First-principles data

a Si dangling bond (backed by two O and one Si) near the interface of SiO2 on Si(001) (model 2), 0.9 Å into the amorphous SiO2 from interface 1, total charge 0, reaction: Si-H + H′2 → Si-H′ + HH′ | DFT (r2SCAN) (remark: one path at one site in one model; the same calculation in HSE06 missed its lab check) | Ea (forward): 2.24 eV | barrier height for the reverse reaction: 2.35 eV | reaction energy: -0.11 eV
As dangling bond with one As, one Ga and one In back-bond near the Al2O3/As-terminated In0.5Ga0.5As(001) interface, 1.3 Å into the In0.5Ga0.5As from interface 1, the upper As-terminated (001) face of In0.5Ga0.5As against Al2O3, total charge +1, reaction: As-H + H in a bond of the channel → bare As + H2 | hybrid DFT (HSE06) (remark: one path at one site in one model; the bonds that change differ from those named; the reactants have a lower arrangement; not checked against measurements) | Ea (forward): 1.81 eV | reaction energy: 1.08 eV